First-principles data

Task: estimate the GGA-PBE result for TiAl2 (Cmmm) (+2.4% uniaxial strain along [100]).
Answer: lowest optical phonon at the zone centre (negative if imaginary) 198.4 cm⁻¹

Task: estimate the PET-OMat-S (machine-learned potential) result for Ta2O5 (Pmmn) (+1.5% biaxial strain in the (001) plane) (remark: doubtful: the result may have an error that comes from the set-up or the analysis).
Answer: lowest optical phonon at the zone centre (negative if imaginary) 11.49 cm⁻¹

Task: estimate the GGA-PBE result for CuAlSSe (R3m).
Answer: lowest optical phonon at the zone centre (negative if imaginary) 54.81 cm⁻¹

Q: What does GGA-PBEsol give for PbAl2ZrO6 (P4/mmm)?
A: The lowest optical phonon at the zone centre (negative if imaginary) is -250.2 cm⁻¹.

Task: estimate the MACE-MPA-0 (machine-learned potential) result for LiHZnP2O7 (P-1).
Answer: lowest optical phonon at the zone centre (negative if imaginary) 87.65 cm⁻¹

Task: estimate the SevenNet-0 (machine-learned potential) result for RbAuC2N2 (R-3).
Answer: lowest optical phonon at the zone centre (negative if imaginary) -45.77 cm⁻¹

Q: What does MACE-MPA-0 (machine-learned potential) give for BaCuO2 (Pmma)?
A: The lowest optical phonon at the zone centre (negative if imaginary) is 89.11 cm⁻¹.

Q: What does GGA-PBEsol give for SrTiO3 (Amm2)?
A: The lowest optical phonon at the zone centre (negative if imaginary) is -25.33 cm⁻¹, the mean electronic relative permittivity is 6.240 and the long-wavelength refractive index (mean over directions) is 2.498.
Experimentally, SrTiO3 (Pm-3m) has an electronic permittivity of 6.1 (from refractive index squared). Experimentally, SrTiO3 (cubic perovskite, Pm-3m) has a refractive index of 2.38 (single crystal, n0).

Q: What does GGA-PBEsol give for Be (P6_3/mmc) (at 8 GPa)?
A: The lowest optical phonon at the zone centre (negative if imaginary) is 495.2 cm⁻¹.

Task: estimate the MACE-MPA-0 (machine-learned potential) result for HfZrSe4 (P-4m2).
Answer: lowest optical phonon at the zone centre (negative if imaginary) -29.34 cm⁻¹

Q: What does PBE+D3 give for Ga4AsPSb2 (Pm) (remark: doubtful: the cell isn't fully relaxed)?
A: The lowest optical phonon at the zone centre (negative if imaginary) is -105.8 cm⁻¹.

Q: What does WC give for Cd2STe (P-4m2) (+1.5% biaxial strain in the (110) plane)?
A: The lowest optical phonon at the zone centre (negative if imaginary) is 39.98 cm⁻¹.

Q: What does GGA-PBEsol give for Sc2BN3 (P4/mmm)?
A: The lowest optical phonon at the zone centre (negative if imaginary) is -641.2 cm⁻¹.

Task: estimate the r²SCAN result for Ge2SeTe (P4/mmm).
Answer: lowest optical phonon at the zone centre (negative if imaginary) -128.0 cm⁻¹

Task: estimate the CHGNet 0.3.0+D3(BJ) (machine-learned potential) result for AgCoO2 (R-3m).
Answer: lowest optical phonon at the zone centre (negative if imaginary) 57.06 cm⁻¹

Q: What does r²SCAN give for a 2D slab of AlCl3 (+1% biaxial strain in its plane)?
A: The lowest optical phonon at the zone centre (negative if imaginary) is 114.0 cm⁻¹.

Q: What does GGA-PBEsol give for AgInAsCl (P3m1) (-1% biaxial strain in the (0001) plane)?
A: The lowest optical phonon at the zone centre (negative if imaginary) is 23.82 cm⁻¹.

Q: What does GGA-PBE give for YRu2Si2 (I4/mmm) (at 12 GPa)?
A: The lowest optical phonon at the zone centre (negative if imaginary) is 157.9 cm⁻¹.

Task: estimate the GGA-PBEsol result for PbZr3O4F6 (Fm-3m) (at 8 GPa).
Answer: lowest optical phonon at the zone centre (negative if imaginary) 66.15 cm⁻¹

Q: What does GGA-PBEsol give for a 2D slab of Al2SeS (on the lattice of Ga2SeS)?
A: The lowest optical phonon at the zone centre (negative if imaginary) is 69.72 cm⁻¹.

Q: What does GGA-PBE give for Ca4AlBi (P4mm)?
A: The lowest optical phonon at the zone centre (negative if imaginary) is 67.54 cm⁻¹.

Q: What does PET-OMat-S (machine-learned potential) give for Ga2Al2AsSb3 (R3m) (-2.25% uniaxial strain along [0001])?
A: The lowest optical phonon at the zone centre (negative if imaginary) is 35.95 cm⁻¹.

Q: What does GGA-PBE give for CdZn3O4 (Amm2) (+4.5% biaxial strain in the (001) plane, other dimensions held)?
A: The lowest optical phonon at the zone centre (negative if imaginary) is 71.60 cm⁻¹.

Task: estimate the GGA-PBEsol result for RhPtAl2 (P4/mmm).
Answer: lowest optical phonon at the zone centre (negative if imaginary) 103.1 cm⁻¹